Computed values

According to rev-vdW-DF2, the reaction AlH(Cp)* → Al(Cp)* + H* on Al/Ru-terminated RuAl(110) (remark: this method puts whole depositions too far uphill; an adsorbate's ring lies on the surface, and has nearly left its metal) has a reaction energy (each species adsorbed separately) of 0.09 eV.

According to RPBE//rev-vdW-DF2, the reaction cyclo[C(CHCHO)CHCHCHCH]* → cyclo[C(CHCO)CHCHCHCH]* + H* on Rh(100) (remark: not checked against measurements) has a reaction energy (each species adsorbed separately) of 0.08 eV.

According to optB88-vdW//rev-vdW-DF2, Al(CH3)2Cl* → Al(CH3)2* + Cl*, Al/Cu-terminated η2-CuAl(001), axes b < c < a (remark: this method puts whole depositions too far uphill) has a reaction energy (each species adsorbed separately) of 0.15 eV.

According to optB88-vdW//rev-vdW-DF2, the reaction NO* → N* + O* on Al/Cu-terminated θ-CuAl2(101) (remark: not checked against measurements; the surface itself rearranges) has a reaction energy (each species adsorbed separately) of -3.38 eV.

According to optB88-vdW//rev-vdW-DF2, the bond-breaking step that turns adsorbed CH3CHNCH3 into adsorbed CH3CNCH3 plus hydrogen adatom on Co/Si-terminated CoSi2(110) (remark: not checked against measurements) has a reaction energy (each species adsorbed separately) of -0.08 eV.

At the r²SCAN+rVV10//rev-vdW-DF2 level, the reaction Ir(EtCp)(cod)* → Ir(cyclo[C(CHCH3)CHCHCHCH])(cod)* + H* on Ir(211) (cod: 1,5-cyclooctadiene) (remark: this method puts whole depositions too far uphill; an adsorbate's ring lies on the surface, and has nearly left its metal) shows a reaction energy (each species adsorbed separately) of -1.17 eV.

According to RPBE//rev-vdW-DF2, cyclo[CH2CH2CHCHCH]* → CpH* + H* on Al-terminated NiAl(100) (remark: not checked against measurements) has a reaction energy (each species adsorbed separately) of -0.31 eV.

According to rev-vdW-DF2, the elementary step H2O(ads) + O(ads) → 2 OH(ads) on Mo(110) precovered with 8.0 O atoms/nm² (1.12 nm² cell) (remark: not checked against measurements) has a reaction energy (each species adsorbed separately) of -0.23 eV.